DFT results

crystal	case	functional	remark	result
Cl in place of one Zr atom 4.3 Å below the Si-terminated ZrSi2(021) surface	axes c < a < b, Cl relaxes off the site	r²SCAN+rVV10 on rescaled rev-vdW-DF2 geometries	the same calculation in rev-vdW-DF2 missed its lab check on pure metals	substitution energy (Cl taken from gaseous HCl minus ½ H2, Zr returned to solid Zr) 6.51 eV; segregation energy (from the like site 4.6 Å deep, negative if this site is favored) 0.75 eV
Mo in place of one Ir atom 4.6 Å below the stepped Ir(211) surface	-	RPBE on rescaled rev-vdW-DF2 geometries	the same calculation in rev-vdW-DF2 missed its lab check on pure metals	substitution energy (Mo taken from solid Mo, Ir returned to solid Ir) -1.07 eV
substitutional Ni at a site 3.0 Å below the Ru(10-10) surface	-	r²SCAN+rVV10 on rescaled rev-vdW-DF2 geometries	the same calculation in rev-vdW-DF2 missed its lab check on pure metals	substitution energy (Ni taken from ferromagnetic solid Ni, Ru returned to solid Ru) 0.53 eV; segregation energy (from the like site 4.6 Å deep, negative if this site is favored) 0.13 eV
C in place of one Ni atom in the top plane of the ferromagnetic Ni(100) surface	C relaxes off the site	r²SCAN+rVV10 on rescaled rev-vdW-DF2 geometries	the same calculation in rev-vdW-DF2 missed its lab check on pure metals	substitution energy (C taken from gaseous CH4 minus 2 H2, Ni returned to ferromagnetic solid Ni) 1.93 eV; segregation energy (from the like site 5.2 Å deep, negative if this site is favored) -1.63 eV
bromine incorporated at one lattice site of the silicon plane that terminates the (112) surface of tetragonal MoSi2	Br relaxes off the site	BEEF-vdW on rescaled rev-vdW-DF2 geometries	the same calculation in rev-vdW-DF2 missed its lab check on pure metals; metastable, as the impurity lies lower away from the site	substitution energy (Br taken from gaseous HBr minus ½ H2, Si returned to solid Si) -0.37 eV; segregation energy (from the like site 4.4 Å deep, negative if this site is favored) -4.39 eV
Ir-for-W substitution in amorphous W36Si14N50	mean over sites	PBEsol on r²SCAN geometries	not checked against measurements; a learned potential made the glass; the glass settled further at some sites	substitution energy (against bulk Ir and bulk W) 0.37 eV
Si-for-Ti substitution in amorphous Ti47N33O20	mean over sites	RPBE on r²SCAN geometries	not checked against measurements; a learned potential made the glass	substitution energy (against bulk Si and bulk Ti) 2.94 eV
W_Al in RuAl(110) (Al/Ru-terminated, site depth 2.1 Å)	-	BEEF-vdW on rescaled rev-vdW-DF2 geometries	the same calculation in rev-vdW-DF2 missed its lab check on pure metals	substitution energy (W taken from solid W, Al returned to solid Al) 0.37 eV; segregation energy (from the like site 4.2 Å deep, negative if this site is favored) -0.02 eV